{"formula": "cubic BN", "sg": "F-43m", "case": "Mg dopant on a B site, charge 0, spin 1/2, about C3v symmetry, nucleus: B with 4 N at 1.50 to 1.59 Å, 3.23 Å from the atom with the most spin, mean of 6 alike", "xc": "hybrid DFT (HSE06)", "remark": "in a test radical the isotropic part was over 25% off the all-electron value", "A(¹¹B) principal value (smallest in magnitude) [MHz]": -1.08, "intermediate-magnitude principal value of the ¹¹B hyperfine tensor [MHz]": -2.02, "boron-11 HFC principal value (largest in magnitude) [MHz]": -2.40, "core contribution to A_iso(¹¹B) [MHz]": 0.11}